Calculated properties

amorphous In-Ga oxide (In:Ga = 1:2), O atom (bonded to 2 In and 1 Ga; to 3 In and 1 Ga without the defect; 2.07 Å from the defect) at an O vacancy (charge +2; the missing O was bonded to 2 In and 2 Ga; nearest metals Ga at 2.3 Å, In at 2.4 Å, Ga at 2.4 Å, In at 2.4 Å and Ga at 3.3 Å) by LAK on r2SCAN geometries (remark: such values missed their lab check; a learned potential made the glass) -> electric quadrupole coupling constant C_Q of the O-17 nucleus 3.67 MHz
Ga-Zn-O in the amorphous phase (Ga:Zn at. ratio 5:1), O atom (bonded to 2 Ga and 1 Zn; 3.28 Å from the defect) (the lower in coupling of 2 such) at an O vacancy (charge +2; the missing O was bonded to 3 Ga and 1 Zn; nearest metals Ga at 1.9 Å, Ga at 2.3 Å, Zn at 2.5 Å, Ga at 2.8 Å and Ga at 3.0 Å) by LAK on r2SCAN geometries (remark: such values missed their lab check; a learned potential made the glass; includes a lasting rearrangement of the glass) -> electric quadrupole coupling constant C_Q of the O-17 nucleus 4.79 MHz
amorphous phase of In-Ga-Zn-O with 2:1:3 cation stoichiometry, O atom (bonded to 2 In and 2 Zn; 3.60 Å from the defect) at interstitial H (charge +1; as a hydroxyl; nearest metals Zn at 2.4 Å, Ga at 2.4 Å, In at 2.4 Å, Zn at 2.6 Å and In at 2.7 Å) by HSE06 on r2SCAN geometries (remark: such values missed their lab check; a learned potential made the glass; includes a lasting rearrangement of the glass; the sign means little, as η is near 1) -> electric quadrupole coupling constant C_Q of the O-17 nucleus -1.80 MHz
In-Zn-O in the amorphous phase (In:Zn at. ratio 2:1), O atom (bonded to 2 In and 2 Zn at 1.96 to 2.58 Å), defect-free, quenched sample 8 by LAK on r2SCAN geometries (remark: such values missed their lab check; a learned potential made the glass) -> electric quadrupole coupling constant C_Q of the O-17 nucleus 2.49 MHz
Ga-Zn-O in the amorphous phase (Ga:Zn at. ratio 2:1), O atom (neighbours Ga at 1.90 Å (which has 4 O), Ga at 1.90 Å (4 O), Ga at 2.01 Å (5 O), Zn at 2.22 Å (5 O); 2.72 Å from the defect) at an O vacancy (charge +2; the missing O was bonded to 2 Ga and 1 Zn; nearest metals Zn at 2.4 Å, Ga at 2.5 Å, Ga at 2.8 Å, Ga at 2.9 Å and Zn at 3.3 Å) by r2SCAN meta-GGA (remark: such values missed their lab check; a learned potential made the glass) -> electric quadrupole coupling constant C_Q of the O-17 nucleus 4.49 MHz, asymmetry parameter of the nuclear quadrupole interaction 0.37
amorphous In-Ga-Zn oxide (In:Ga:Zn = 2:3:1), O atom (bonded to 2 In and 1 Ga; 3.48 Å from the defect) at an O vacancy (charge 0; the missing O was bonded to 2 In and 1 Ga; nearest metals Ga at 1.5 Å, In at 1.7 Å, In at 2.5 Å, Ga at 2.8 Å and Zn at 3.1 Å) by r2SCAN meta-GGA (remark: such values missed their lab check; a learned potential made the glass) -> electric quadrupole coupling constant C_Q of the O-17 nucleus 4.01 MHz, asymmetry parameter of the nuclear quadrupole interaction 0.50
In-Ga-O in the amorphous phase (In:Ga at. ratio 3:1), O atom (bonded to 4 In; 3.46 Å from the defect) at interstitial H (charge +1; as a hydroxyl; nearest metals Ga at 2.2 Å, In at 2.6 Å, In at 3.0 Å, Ga at 3.1 Å and In at 3.2 Å) by HSE06 on r2SCAN geometries (remark: such values missed their lab check; a learned potential made the glass) -> electric quadrupole coupling constant C_Q of the O-17 nucleus 1.86 MHz
In-Ga-O in the amorphous phase (In:Ga at. ratio 1:1), O atom (bonded to 1 In and 2 Ga; 2.60 Å from the defect) at an O vacancy (charge +2; the missing O was bonded to 1 In and 2 Ga; nearest metals Ga at 1.8 Å, Ga at 2.3 Å, In at 2.5 Å, In at 3.1 Å and In at 3.4 Å) by r2SCAN meta-GGA (remark: such values missed their lab check; a learned potential made the glass) -> electric quadrupole coupling constant C_Q of the O-17 nucleus 5.33 MHz, asymmetry parameter of the nuclear quadrupole interaction 0.04
In-Ga-O in the amorphous phase (In:Ga at. ratio 1:5), O atom (bonded to 1 In and 2 Ga at 1.84 to 2.15 Å), defect-free, quenched sample 7 by r2SCAN with semicore states (remark: such values missed their lab check; a learned potential made the glass) -> electric quadrupole coupling constant C_Q of the O-17 nucleus 5.32 MHz
amorphous In-Ga oxide (In:Ga = 2:1), O atom (bonded to 3 In; 3.72 Å from the defect) at an O vacancy (charge +2; the missing O was bonded to 2 In and 2 Ga; nearest metals Ga at 2.3 Å, Ga at 2.3 Å, In at 2.4 Å, In at 2.4 Å and In at 3.6 Å) by r2SCAN meta-GGA (remark: such values missed their lab check; a learned potential made the glass) -> electric quadrupole coupling constant C_Q of the O-17 nucleus 4.87 MHz, asymmetry parameter of the nuclear quadrupole interaction 0.31
amorphous phase of In-Ga-Zn-O with 5:1:6 cation stoichiometry, O atom (bonded to 2 In, 1 Ga and 1 Zn; 3.47 Å from the defect) at an O vacancy (charge 0; the missing O was bonded to 2 In and 1 Ga; nearest metals In at 1.6 Å, Ga at 1.7 Å, In at 2.4 Å, Zn at 3.3 Å and In at 3.6 Å) by LAK on r2SCAN geometries (remark: such values missed their lab check; a learned potential made the glass; it may ionize in a larger cell) -> electric quadrupole coupling constant C_Q of the O-17 nucleus 1.73 MHz
Ga2O3 in the amorphous phase, O atom (bonded to 3 Ga at 1.78 to 2.01 Å), defect-free, quenched sample 5 by LAK on r2SCAN geometries (remark: such values missed their lab check; a learned potential made the glass) -> electric quadrupole coupling constant C_Q of the O-17 nucleus -4.57 MHz
amorphous phase of In-Ga-Zn-O with 1:2:1 cation stoichiometry, O atom (bonded to 3 Ga; 2.70 Å from the defect) at an O vacancy (charge +2; the missing O was bonded to 1 In and 2 Ga; nearest metals Ga at 2.1 Å, Ga at 2.3 Å, In at 3.2 Å, In at 3.4 Å and Ga at 3.5 Å) by LAK on r2SCAN geometries (remark: such values missed their lab check; a learned potential made the glass; the structure isn't a minimum in HSE06; includes a lasting rearrangement of the glass; the sign means little, as η is near 1) -> electric quadrupole coupling constant C_Q of the O-17 nucleus -4.33 MHz